{"formula": "magnesium indium selenide", "sg": "P-42m", "xc": "HSE06", "cell parameter a [Å]": 5.818, "unit cell dimension c [Å]": 5.953, "density [g/cc]": 4.696, "average nearest-neighbour interatomic distance [Å]": 2.590}
{"formula": "Co4Ni3Pd", "sg": "P2/m", "xc": "EAM (force field)", "remark": "without LO-TO splitting", "highest phonon wavenumber at q = 0 (without LO–TO splitting) [1/cm]": 307}